{"formula": "orthorhombic SrCl2F4", "sg": "Fddd", "xc": "PBE0", "calculated energy band gap [eV]": 5.38}
{"formula": "Cs4Cu2Cd5S8", "sg": "C2", "xc": "HSE06", "calculated energy band gap [eV]": 3.11}
{"formula": "BiNbO4", "sg": "C2/c", "xc": "DD-RSH-CAM with spin-orbit coupling", "calculated energy band gap [eV]": 3.90, "experiment": "BiNbO4 (phase not stated): band gap 3.5 eV"}
{"formula": "MnNiAl4", "sg": "I41/amd", "xc": "r²SCAN", "calculated energy band gap [eV]": 0.00}
{"formula": "cubic MgKBO3", "sg": "P213", "xc": "HSE06", "calculated energy band gap [eV]": 6.31}
{"formula": "InBP2", "sg": "I-42d", "xc": "HSE06", "calculated energy band gap [eV]": 1.44}
{"formula": "BeSiO3", "sg": "Aem2", "xc": "HSEsol", "calculated energy band gap [eV]": 7.51}
{"formula": "La2BiV3O12", "sg": "C2/c", "xc": "HSE06", "calculated energy band gap [eV]": 4.08}
{"formula": "RhIr2", "sg": "Immm", "xc": "HSE06", "calculated energy band gap [eV]": 0.00}
{"formula": "orthorhombic AlGe2As", "sg": "Pmn21", "xc": "r²SCANh", "calculated energy band gap [eV]": 1.36}
{"formula": "monoclinic SnAu2CdS4", "sg": "C2/c", "xc": "HSEsol", "calculated energy band gap [eV]": 1.34}
{"formula": "orthorhombic Mg3K2Te4", "sg": "C222", "xc": "r²SCAN+rVV10", "calculated energy band gap [eV]": 2.60}
{"formula": "α-TiNBr", "xc": "HSE06", "calculated energy band gap [eV]": 1.60}
{"formula": "HoAgS2", "sg": "R-3m", "xc": "HSE06", "remark": "4f levels left out", "calculated energy band gap [eV]": 2.98}
{"formula": "BeCdAs4", "sg": "F222", "xc": "HSE06", "calculated energy band gap [eV]": 1.49}
{"formula": "cubic IrScTe", "sg": "F-43m", "xc": "HSE06", "calculated energy band gap [eV]": 0.20}
{"formula": "rhombohedral BiPbBaTlAsF5", "sg": "R3m", "xc": "HSE06", "calculated energy band gap [eV]": 0.97}
{"formula": "triclinic HgGe2Si2O7", "sg": "P-1", "xc": "HSE06", "calculated energy band gap [eV]": 4.33}
{"formula": "monoclinic RbB18N21", "sg": "Pm", "xc": "HSE06", "calculated energy band gap [eV]": 4.71}
{"formula": "orthorhombic Al2SiCN2", "sg": "Cmc21", "xc": "r²SCAN", "calculated energy band gap [eV]": 4.40}
{"formula": "cubic RuWGe", "sg": "F-43m", "xc": "HSE06", "calculated energy band gap [eV]": 0.36}
{"formula": "rhombohedral MgSb2Te2Se2", "sg": "R-3m", "xc": "HSE06", "calculated energy band gap [eV]": 0.66}
{"formula": "rhombohedral TaSc2CsO6", "sg": "R-3", "xc": "DD-RSH-CAM with spin-orbit coupling", "calculated energy band gap [eV]": 8.09}
{"formula": "orthorhombic Sc3P2S", "sg": "Immm", "xc": "r²SCAN", "calculated energy band gap [eV]": 0.00}